First-principles data

Q: What does r²SCAN give for tetragonal LaIrSiN(100) (space group P4/nmm) (terminated by LaIrSiN over LaIrSiN)?
A: The E_vac − EF is 3.3 eV.

Task: estimate the r²SCAN result for A15 V3Ga(111) (space group Pm-3n) (terminated by half a plane of Ga over 3 V).
Answer: E_vac − EF 4.0 eV

Task: estimate the r²SCAN result for monoclinic Sc2Zr3C4(31-2) (space group C2/m) (terminated by Sc over Zr3C4).
Answer: E_vac − EF 3.5 eV

Q: What does r²SCAN give for tetragonal YCoGa5(100) (space group P4/mmm) (terminated by 3 Ga over YCoGa2)?
A: The E_vac − EF is 4.6 eV.